trigonal hafnium tin vanadium telluride Hf₂SnV₂Te₁₀ (P-3m1)
functional: r2SCAN+rVV10
density of states within about 0.4 eV of the Fermi level: 0.492 states/eV per atom
spin polarisation near the Fermi level: 46.11 %
largest spin moment on one atom: 1.781 μB

Sn7Pb6Si (R3m)
functional: GGA-PBEsol
density of states within about 0.4 eV of the Fermi level: 0.224 states/eV per atom

tetragonal titanium iron nitride TiFeN (P4/nmm), ↑↓↑↓ spin order
functional: r²SCAN
density of states within about 0.4 eV of the Fermi level: 0.779 states/eV per atom
largest spin moment on one atom: 1.938 μB

tetragonal strontium indium gold nitride Sr₄In₃AuN₄ (I4mm)
functional: r2SCAN-L
density of states within about 0.4 eV of the Fermi level: 0.384 states/eV per atom